Calculated properties

## lanthanum lutetium phosphide (LaLuP$_2$) in Imma
WC results
remark: doubtful: it includes the strain energy of another functional's geometry
formation energy: -1.54 eV per atom

## thallium iron fluoride (Tl$_2$FeF$_5$) in P4/mmm
GGA-PBEsol results
formation energy: -1.92 eV per atom